crystal; space group; theory; remark; formation energy per atom [eV/atom]; experiment
RbCsTeF6; P3; vdW-DF3-opt1; doubtful: it relaxed to a cell whose proportions differ from the given one's by over 8%; -2.55; -
AlCuPtNb; F-43m; DFT-r2SCAN; -; -0.48; -
Ga2AlZn3Ir6; Immm; optB88-vdW; doubtful: it includes the strain energy of another functional's geometry; -0.41; -
In2AuAg; P-3m1; OFR2; -; -0.16; -
WCo; Pmma; RPA@r2SCAN; doubtful: it includes the strain energy of another functional's geometry; 0.15; -
Ag2Ba2SeTeF2; P4mm; DFT-r2SCAN; -; -2.23; -
GaAgMgSe3; Cm; PET-MAD-S 1.6 (machine-learned potential); -; -0.82; -
PdLi5; P-62m; revTPSS; -; -0.12; -
AlGa2In2P5; Imm2; DFT-r2SCAN; -; -0.50; -
GaOsNbSr; F-43m; DFT-HSE06; -; 0.28; -
ScInGaAl; Pmmm; r2SCAN+SOC; -; -0.42; -
Pd4Zr6TiHf; I4mm; PET-OMat-S (machine-learned potential); -; -0.48; -
Sc3La; P-6m2; SevenNet-l3i5 (machine-learned potential); -; 0.07; -
PtMoTe4; P-6m2; DFT-r2SCAN; doubtful: it includes the strain energy of another functional's geometry; -0.17; -
Cu4AgTa; F-43m; DFT (LDA); -; 0.07; -
Sc3PdAg2; P4/mmm; PET-OMat-S (machine-learned potential); -; -0.49; -
Ta2TiC3; Immm; DFT-PBEsol; -; -0.82; -
AuRb3I2; Immm; TPSS; doubtful: it includes the strain energy of another functional's geometry; -1.11; -
BiTaLi2O6; R3; MS1; -; -2.00; -
Ag4ICl3; Pm-3m; RPA@r2SCAN; -; -0.52; -
NbAlPb2O6; P4/mmm; MACE-MPA-0 (machine-learned potential); -; -2.23; -
RhGe2; Pnnm; DFT-r2SCAN; -; -0.28; -
CuNb; P4/mmm; DFT-HSE06; -; 0.16; -
SrGe4Se5; Immm; OFR2; doubtful: it includes the strain energy of another functional's geometry; -0.53; -
HfBaSiO5; C2/c; SevenNet-0+D3(BJ) (machine-learned potential); -; -3.28; -
Al3InAsSb3; Amm2; r2SCAN+D3(BJ); -; -0.28; -
Sb2Ga2PAs3; Pmm2; DFT-r2SCAN; -; 0.10; -
PbBaS2; Pm; DFT-r2SCAN; -; -1.57; -
MgSeO4; I-4; DFT-PBEsol; -; -1.42; MgSeO4 (phase not stated): formation enthalpy = -968.51 kJ/mol (298 K)
GaIn2Se3; C2/m; PET-OMat-S+D3(BJ) (machine-learned potential); -; -0.49; -
In2NP; Pmn21; DFT-r2SCAN; -; -0.09; -
WSnCu6Se7S; R3m; DFT-PBEsol; -; -0.29; -